DFT results

When Cd₂Zn₆SeS₅Te₂ [Cmm2] is calculated with DFT (PBE), the longest Cd–X distance (X = first-shell neighbor) is 2.643 Å.
We ran DFT (PBE) on CdInGaO₄ [Imma] and found that its longest Cd–X distance (X = first-shell neighbor) is 2.226 Å.
We ran DFT (PBEsol) on CdHgPBr [Pmm2] (at 4 GPa) and found that its longest Cd–X distance (X = first-shell neighbor) is 2.710 Å and its relative change in volume ΔV/V_0 is -8.884 %.
When CdIn2O4 [Imma] (+0.75% biaxial strain in the (001) plane) is calculated with DFT (PBEsol), the longest Cd–X distance (X = first-shell neighbor) is 2.319 Å and the out-of-plane strain ε_⊥ for the (001) orientation is -1.034 %.
We ran DFT (PBE) on CdHgS₂ [Pmm2] (biaxial ε_∥ = -1%, (100) plane) and found that its longest Cd–X distance (X = first-shell neighbor) is 2.568 Å and its out-of-plane strain ε_⊥ for the (100) orientation is 0.973 %.
We ran DFT-LDA on Cd2HgF6 [Immm] (+2% biaxial strain in the (100) plane) and found that its longest Cd–X distance (X = first-shell neighbor) is 2.342 Å and its out-of-plane strain ε_⊥ for the (100) orientation is -2.488 %.
When MgCdZn6O8 [Cm] (-0.5% biaxial strain in the (001) plane) is calculated with DFT (PBEsol), the longest Cd–X distance (X = first-shell neighbor) is 2.169 Å and the out-of-plane strain ε_⊥ for the (001) orientation is 0.587 %.
We ran r2SCAN meta-GGA on cadmium germanium diarsenide [Aem2] (biaxial ε_∥ = -0.8%, (100) plane) and found that its longest Cd–X distance (X = first-shell neighbor) is 2.688 Å and its out-of-plane strain ε_⊥ for the (100) orientation is 0.610 %.
We ran r2SCAN meta-GGA on MgCdZn₂S₄ [Amm2] (biaxial ε_∥ = +2.4%, (010) plane) and found that its longest Cd–X distance (X = first-shell neighbor) is 2.542 Å and its out-of-plane strain ε_⊥ for the (010) orientation is -1.859 %.
When CdSnTe2 [Cmmm] is calculated with DFT (PBE), the longest Cd–X distance (X = first-shell neighbor) is 3.125 Å.
We ran DFT (PBEsol) on Cd5HgS6 [Cm] (+0.5% biaxial strain in the (001) plane) and found that its longest Cd–X distance (X = first-shell neighbor) is 2.533 Å and its out-of-plane strain ε_⊥ for the (001) orientation is -0.466 %.
We ran DFT (PBEsol) on Cd₂SSe [Pm] (-1% [100] uniaxial strain) and found that its longest Cd–X distance (X = first-shell neighbor) is 2.640 Å and its avg. transverse strain ε_T is 0.361 %.